Calculated properties

rev-vdW-DF2 predicts that Pb$_2$Ge$_2$SSe$_7$ (No. 8) has a mean Pb-site bond distance (CN = 6) of 3.167 angstrom.

PBE+D3(BJ) predicts that MgPbCl2Br2 (Cm) has a mean Pb-site bond distance (CN = 6) of 2.958 angstrom.

PBE gives PbGe3SeSTe2 (Pm) a mean Pb-site bond distance (CN = 6) of 3.131 angstrom.

PBEsol predicts that SnPbSeTe (Cm) has a mean Pb-site bond distance (CN = 6) of 3.113 angstrom.